First-principles data

Calculations on SiSbI in P3m1 with MACE-MPA-0 (machine-learned potential) (remark: doubtful: it includes the strain energy of another functional's geometry) yield an energy of formation of 0.1 eV/atom.
Calculations on Cs2AuAlI6 in P4/mmm with MACE-MPA-0 (machine-learned potential) yield a shear modulus (Hill average) of 8.35 GPa, a Young's modulus (Hill average) of 21.76 GPa, an elastic constant C11 of 38.30 GPa, an elastic constant C12 of 15.34 GPa, an elastic constant C13 of 10.15 GPa and an elastic constant C33 of 24.36 GPa.
Calculations on CsAgPb<sub>2</sub>I<sub>6</sub> in P4/mmm, No. 123 with mBJ yield a hole mass (harmonic mean over directions) of 0.805 m_e.
Calculations on SnGe5 in C2/m (+0.5% biaxial strain in the (001) plane) with PBE yield a calculated band gap of 0.0 eV.
With PBE+D3, we obtain for cubic perovskite rubidium zinc fluoride in Pm-3m, No. 221 (under biaxial strain of +1% in the (110) plane) a mean electron mass of 0.45 m_e.
With rSCAN, we obtain for FeAg in P4/mmm, No. 123 a net moment of 1.5 μB/atom.
Calculations on rhombohedral TiAlO3 in R3c with r²SCAN yield a density of states within about 0.2 eV of the Fermi level of 0.504 states/eV per atom, a spin polarisation near the Fermi level of 100 % and a largest spin moment on one atom of 0.702 μB.
Calculations on D03 triiron aluminide with WC yield a net moment of 1.5 μB/atom. Experiment gives it a saturation moment per atom of 1.3 μB.